Computed values

When La₄AlGa₃ (Cm, No. 8) is calculated with DFT-PBEsol (remark: doubtful: the cell and its end members may not have kept one structure), the energy of mixing ΔE_mix (reference states: LaGa and LaAl, both in space group Cmcm) is -1.672 meV atom⁻¹.